Relaxed structures from a DFT study of the step O-H* + SiMe3(NMe2) → O-SiMe3* + HNMe2 on Si0.5Ge0.5(100), with OH on each dimer's Si and H on its Ge, on alternate sides of the row

They can include metastable forms, forms that only their symmetry keeps from distorting, and reference structures, such as a clean host or a free molecule. Many lattices were held, and may come from another functional. Learned potentials proposed many of the starting structures, and made any amorphous part.

A slab (3 C, 28 Ge, 32 H, 4 O and 29 Si atoms), relaxed in r2SCAN+rVV10 with the first 32 atoms held:
96
Lattice="11.0667 0 0 0 11.0667 0 0 0 24" pbc="T T F"
H 3.598 0.842 4.765
H 9.121 0.841 4.755
H 4.704 1.916 4.771
H 10.257 1.954 4.786
H 0.807 3.582 4.787
H 6.372 3.599 4.766
H 1.93 4.685 4.779
H 7.483 4.721 4.796
H 9.133 6.326 4.794
H 3.584 6.371 4.75
H 4.724 7.489 4.786
H 10.237 7.505 4.794
H 0.831 9.102 4.799
H 6.342 9.119 4.792
H 1.928 10.234 4.766
H 7.467 10.225 4.768
Ge 2.767 0 5.709
Ge 8.3 0 5.709
Si 0 2.767 5.709
Ge 5.533 2.767 5.709
Ge 2.767 5.533 5.709
Si 8.3 5.533 5.709
Si 0 8.3 5.709
Si 5.533 8.3 5.709
Si 1.383 1.383 7.093
Ge 6.917 1.383 7.093
Si 4.15 4.15 7.093
Ge 9.683 4.15 7.093
Si 1.383 6.917 7.093
Si 6.917 6.917 7.093
Ge 4.15 9.683 7.093
Ge 9.683 9.683 7.093
Si 2.718 2.812 8.425
Si 8.255 8.301 8.44
Ge 0.003 0.044 8.515
Ge 8.336 2.74 8.541
Si 0.049 5.516 8.457
Ge 5.537 5.529 8.475
Ge 2.755 8.276 8.495
Si 5.545 11.05 8.469
Ge 4.109 1.389 9.743
Si 6.944 4.166 9.822
Ge 9.661 6.9 9.751
Si 1.399 9.698 9.819
Si 1.362 4.131 9.887
Ge 6.903 9.667 9.921
Si 9.727 1.405 9.982
Ge 4.16 6.912 9.974
Ge 5.538 2.778 11.124
Si 8.277 5.543 11.136
Ge 11.055 8.322 11.134
Si 2.766 11.053 11.124
Si 0.041 2.772 11.339
Ge 2.72 5.492 11.375
Si 5.536 8.296 11.389
Ge 8.35 11.064 11.374
Si 1.453 1.291 12.587
Ge 9.65 4.246 12.638
Si 6.972 6.844 12.612
Si 4.086 9.755 12.585
Ge 6.846 1.43 12.68
Ge 4.223 4.083 12.71
Ge 1.288 6.982 12.713
Si 9.771 9.62 12.666
Si 5.031 0.408 13.854
Ge 3.303 2.139 13.88
Ge 7.774 3.325 13.917
Si 6.058 5.078 13.904
Si 10.495 6.093 13.935
Ge 8.766 7.817 13.876
Ge 2.257 8.898 13.885
Si 0.478 10.611 13.85
H 2.687 5.098 15.197
H 2.931 2.446 15.344
H 0.446 2.839 15.288
H 8.353 8.184 15.31
H 2.672 8.573 15.341
H 8.15 2.968 15.378
O 5.398 10.923 15.376
O 0.009 11.021 15.386
O 5.736 5.449 15.487
O 10.785 5.751 15.507
H 0.307 0.805 15.727
H 4.846 5.758 15.69
H 5.984 0.408 15.903
C 2.44 5.313 16.244
C 0.299 3.101 16.343
H 2.628 6.376 16.432
H 10.33 2.869 16.611
Si 0.647 4.919 16.584
H 3.106 4.719 16.878
H 0.969 2.488 16.956
C 0.157 5.47 18.285
H 0.328 6.543 18.41
H 10.162 5.278 18.464
H 0.729 4.946 19.057

A slab (3 C, 28 Ge, 32 H, 4 O and 29 Si atoms), relaxed in rev-vdW-DF2 with the first 32 atoms held:
96
Lattice="11.0667 0 0 0 11.0667 0 0 0 24" pbc="T T F"
H 3.598 0.842 4.765
H 9.121 0.841 4.755
H 4.704 1.916 4.771
H 10.257 1.954 4.786
H 0.807 3.582 4.787
H 6.372 3.599 4.766
H 1.93 4.685 4.779
H 7.483 4.721 4.796
H 9.133 6.326 4.794
H 3.584 6.371 4.75
H 4.724 7.489 4.786
H 10.237 7.505 4.794
H 0.831 9.102 4.799
H 6.342 9.119 4.792
H 1.928 10.234 4.766
H 7.467 10.225 4.768
Ge 2.767 0 5.709
Ge 8.3 0 5.709
Si 0 2.767 5.709
Ge 5.533 2.767 5.709
Ge 2.767 5.533 5.709
Si 8.3 5.533 5.709
Si 0 8.3 5.709
Si 5.533 8.3 5.709
Si 1.383 1.383 7.093
Ge 6.917 1.383 7.093
Si 4.15 4.15 7.093
Ge 9.683 4.15 7.093
Si 1.383 6.917 7.093
Si 6.917 6.917 7.093
Ge 4.15 9.683 7.093
Ge 9.683 9.683 7.093
Si 2.717 2.814 8.437
Ge 0.009 0.046 8.549
Si 0.057 5.516 8.475
Ge 5.543 5.523 8.501
Ge 2.748 8.274 8.527
Si 8.253 8.294 8.457
Si 5.543 11.051 8.494
Ge 8.338 2.741 8.581
Ge 4.102 1.39 9.79
Ge 9.659 6.892 9.793
Si 1.361 4.124 9.914
Si 6.945 4.167 9.886
Si 1.401 9.699 9.879
Si 9.737 1.409 10.037
Ge 4.162 6.907 10.028
Ge 6.902 9.662 9.958
Ge 5.534 2.78 11.212
Si 8.276 5.543 11.212
Ge 11.055 8.317 11.213
Si 2.765 11.051 11.198
Si 0.055 2.773 11.394
Ge 2.711 5.475 11.443
Ge 8.358 11.061 11.437
Si 5.537 8.297 11.456
Si 1.449 1.292 12.667
Ge 9.667 4.246 12.728
Si 6.967 6.848 12.69
Si 4.09 9.752 12.661
Ge 6.852 1.418 12.789
Ge 4.214 4.085 12.836
Ge 1.29 6.971 12.827
Si 9.762 9.616 12.761
Si 0.459 10.624 13.944
Si 5.028 0.387 13.964
Ge 3.287 2.122 14.006
Ge 7.789 3.322 14.049
Si 6.069 5.095 14.021
Ge 8.741 7.828 13.988
Ge 2.266 8.911 14.004
Si 10.479 6.103 14.061
H 2.673 5.108 15.388
H 8.306 8.21 15.427
H 2.886 2.418 15.48
H 8.176 2.968 15.53
H 2.703 8.594 15.478
O 5.392 10.859 15.491
O 11.005 11.045 15.479
H 0.411 2.847 15.552
O 5.78 5.482 15.625
O 10.74 5.771 15.654
H 4.939 5.929 15.828
H 0.351 0.755 15.897
H 5.997 0.329 16.031
C 2.414 5.373 16.429
C 0.265 3.145 16.606
H 2.599 6.452 16.571
Si 0.611 4.982 16.779
H 10.29 2.917 16.884
H 3.084 4.807 17.098
H 0.943 2.549 17.241
C 0.099 5.613 18.459
H 0.273 6.698 18.539
H 10.094 5.428 18.634
H 0.667 5.117 19.263

A slab (3 C, 28 Ge, 32 H, 4 O and 29 Si atoms), relaxed in PBEsol with the first 32 atoms held:
96
Lattice="11.0667 0 0 0 11.0667 0 0 0 24" pbc="T T F"
H 3.598 0.842 4.765
H 9.121 0.841 4.755
H 4.704 1.916 4.771
H 10.257 1.954 4.786
H 0.807 3.582 4.787
H 6.372 3.599 4.766
H 1.93 4.685 4.779
H 7.483 4.721 4.796
H 9.133 6.326 4.794
H 3.584 6.371 4.75
H 4.724 7.489 4.786
H 10.237 7.505 4.794
H 0.831 9.102 4.799
H 6.342 9.119 4.792
H 1.928 10.234 4.766
H 7.467 10.225 4.768
Ge 2.767 0 5.709
Ge 8.3 0 5.709
Si 0 2.767 5.709
Ge 5.533 2.767 5.709
Ge 2.767 5.533 5.709
Si 8.3 5.533 5.709
Si 0 8.3 5.709
Si 5.533 8.3 5.709
Si 1.383 1.383 7.093
Ge 6.917 1.383 7.093
Si 4.15 4.15 7.093
Ge 9.683 4.15 7.093
Si 1.383 6.917 7.093
Si 6.917 6.917 7.093
Ge 4.15 9.683 7.093
Ge 9.683 9.683 7.093
Si 2.715 2.816 8.422
Si 8.252 8.301 8.442
Ge 0.006 0.043 8.525
Si 0.05 5.518 8.458
Ge 5.542 5.525 8.483
Ge 2.754 8.273 8.504
Si 5.545 11.05 8.473
Ge 8.34 2.736 8.552
Ge 4.103 1.39 9.747
Si 6.948 4.163 9.839
Ge 9.657 6.9 9.76
Si 1.401 9.696 9.836
Si 1.36 4.13 9.886
Ge 6.904 9.667 9.93
Si 9.731 1.401 9.998
Ge 4.164 6.91 9.989
Ge 5.537 2.773 11.141
Si 2.769 11.051 11.14
Si 8.278 5.543 11.158
Ge 11.052 8.321 11.157
Si 0.046 2.773 11.344
Ge 2.714 5.487 11.385
Si 5.541 8.296 11.405
Ge 8.355 11.056 11.395
Si 1.448 1.29 12.592
Si 6.97 6.842 12.631
Si 4.09 9.752 12.6
Ge 6.845 1.424 12.706
Ge 4.216 4.08 12.73
Ge 9.658 4.243 12.656
Ge 1.287 6.977 12.74
Si 9.77 9.614 12.703
Si 5.021 0.408 13.878
Ge 3.291 2.132 13.891
Ge 7.771 3.33 13.937
Si 6.049 5.082 13.927
Ge 8.763 7.806 13.901
Ge 2.258 8.905 13.904
Si 0.483 10.618 13.874
Si 10.493 6.09 13.967
H 2.71 5.018 15.279
H 8.342 8.174 15.34
H 2.902 2.443 15.36
H 0.501 2.834 15.355
H 8.159 2.974 15.411
H 2.678 8.574 15.371
O 5.379 10.926 15.414
O 0.048 11.043 15.426
O 5.705 5.475 15.51
O 10.777 5.752 15.554
H 0.273 0.883 15.712
H 4.759 5.586 15.727
H 5.981 0.419 15.932
C 2.446 5.318 16.311
C 0.301 3.097 16.411
H 2.621 6.403 16.423
H 10.31 2.874 16.636
Si 0.644 4.924 16.646
H 3.1 4.771 17.014
H 0.947 2.483 17.063
C 0.144 5.487 18.347
H 10.14 5.293 18.526
H 0.319 6.569 18.471
H 0.721 4.958 19.125
